First-principles data

| crystal | case | functional | remark | result |
|---|---|---|---|---|
| As dangling bond (backed by one As, one Ga and one In) with added OH near the interface of Al2O3 on As-terminated In0.5Ga0.5As(001) | 0.9 Å deep in In0.5Ga0.5As, interface 1, top As-terminated In0.5Ga0.5As(001)/Al2O3 interface | HISS | one site in one model; shallow levels aren't counted; a lower structure may be missing; the passivant doesn't stay bonded at the defect; the defect moves or rebonds away from this site | thermodynamically stable charge state for EF at the In0.5Ga0.5As valence band maximum -1 e; thermodynamically stable charge state at EF = E_CBM in In0.5Ga0.5As -2 e |
| O vacancy with two H inside, in amorphous InGaZnO (cation ratio In:Ga:Zn = 5:1:3) | - | HISS | a learned potential made the glass; not checked against measurements | standard deviation among sites of the lowest barrier to a single H jump between cations, q = 0 0.69 eV |
| amorphous indium gallium zinc oxide with an atomic ratio of In:Ga:Zn = 4:2:3 | O atom (neighbours Ga at 1.94 Å (which has 5 O), Zn at 1.96 Å (4 O), In at 2.21 Å (6 O), In at 2.25 Å (5 O); 2.45 Å from the defect) at an O vacancy (charge 0; the missing O was bonded to 3 In and 1 Zn; nearest metals In at 1.9 Å, In at 2.2 Å, Zn at 2.3 Å, In at 2.3 Å and Zn at 3.2 Å) | r2SCAN ΔSCF | not checked against measurements; a learned potential made the glass; it may ionize in a larger cell | oxygen 1s core-level binding energy minus its mean value in the film without defects -0.17 eV |
| dissociation of adsorbed CH3CHCHC into CH2CHCHC* and H* on Si-terminated NbSi2(10-12) | - | RPBE//rev-vdW-DF2 | - | Ea from the adsorbed reactant 1.31 eV |
| single Ti atom on suspended single-layer 1T-ZrS2 with one V_S in the top face | adsorption from the upper side, 47 sheet atoms per supercell | r2SCAN+rVV10 | - | highest occupied eigenvalue aligned to the electrostatic vacuum potential on the atom's side -4.90 eV; ε_LUMO relative to E_vac on the atom's side -4.75 eV |
| bilayer-stepped 4H-SiC(0001):H surface | reaction SiH4(g) + H* → SiH3* + H2(g) (exchange with a surface group; the molecule's Si atom gives one of its own H atoms to the leaving group, and takes the surface's) at a surface C atom at a step's edge, 2.62 nm² simulation cell | r2SCAN+rVV10 | the saddle covers only a later part of the step | lower bound on the size of the imaginary frequency along the reaction coordinate at the TS 1119 cm⁻¹ |
| monoclinic (P21/c) HfO2 | clamped to the polar phase's (111) plane at +2% biaxial strain, in its own lowest orientation | DFT (PBEsol) | not checked against measurements | average low-frequency dielectric constant at constant strain 19.3; static κ normal to the film at fixed strain, with the long axis about 55° and the 2-fold axis about 55° off the film normal and the normal in the obtuse angle 20.1; orientationally averaged ε∞ 5.11; smallest eigenvalue of the static εr tensor at zero strain change 15.8; ε2^S (static, ε1^S ≤ ε2^S ≤ ε3^S, principal values) 20.6; maximum principal value of the clamped static dielectric tensor (constant strain) 21.5 |
| zinc-blende GeSi | interstitial Br atom (Br_i), atomically ordered alloy, minimum-energy site along the migration pathway | DD-r2SCAN | a rival form or path lies close; not checked against measurements | ΔV_rel (q = +1, EF = EV) 28.4 Å³; relaxation volume in charge state +1 with the Fermi level at the conduction band minimum 25.7 Å³ |
| the gas-phase ion-pair formation e⁻ + [GaH3]2 → GaH3⁺ (as loosely held pieces) + GaH3⁻ + e⁻ | - | PBE0-D3(BJ)//ωB97X-D3(BJ) | not checked against measurements | 0 K thermochemical limit for the reaction 10.84 eV |
| organosilicate glass (SiCOH) with one methyl group to three Si (modelled as Si30C10O55H30) | one N2 molecule, at one cell's bottleneck, centred 1.34 Å from the nearest atom of the undisturbed glass, closest contact N to H 2.47 Å | rev-vdW-DF2 on r2SCAN+rVV10 geometries | not checked against measurements; the glass is a bond-switching model | activation energy for permeation, from the gas phase to the top of the easiest path through the glass 0.69 eV |
| amorphous In-Ga oxide (In:Ga = 1:5) | Ga atom (bonded to 5 O; 3.69 Å from the defect) at an O vacancy holding one H (charge +1; as H on metal; the missing O was bonded to 3 Ga; nearest metals Ga at 2.0 Å, Ga at 2.2 Å, Ga at 2.7 Å, Ga at 3.0 Å and Ga at 3.3 Å) | HSE06 on r2SCAN geometries | such values missed their lab check; a learned potential made the glass; includes a lasting rearrangement of the glass | ⁷¹Ga C_Q -9.4 MHz |
| α-cristobalite SiO2(101) with 2.4 OSiMe3 and 2.4 OH per nm² | C atom (in a molecule with no bond to the surface; bonded to H and 2 C) of intact adsorbed acetylacetone (enol), coverage 0.61 per nm² | r2SCAN ΔSCF on r2SCAN+rVV10 geometries | not checked against measurements; one of several forms of this termination; at best metastable, as a reacted form is lower | chemical shift ΔEb of the C 1s photoelectron line, taking C attached to H and 2 other C in gaseous acetylacetone as zero -0.33 eV; initial-state part of the C 1s shift (relative to C bonded to H and 2 C in gaseous Hacac) 0.47 eV; final-state (screening) part of the C 1s shift (relative to C bonded to H and 2 C in gaseous Hacac) -0.80 eV |